First-principles data

r²SCAN+U+rVV10 predicts that trigonal VScRbBr<sub>6</sub> (space group P-31c) has a valence-band hole effective mass within the ab plane of 37 m₀.